Calculated properties

polar orthorhombic (Pca21) Hf0.5Zr0.5O2 with Y on 12.5% of the cation sites and compensating vacancies on 3.12% of the O sites, stress-free, one quasi-random Hf14Zr14Y4O62 cell | hybrid DFT (HSE06) | mean static dielectric constant at fixed strain: 24.2 | static dielectric constant for E ∥ a (long axis), clamped cell: 20.1 | κ along b (static, fixed strain): 23.9 | static k value along the polar c axis at fixed strain: 28.4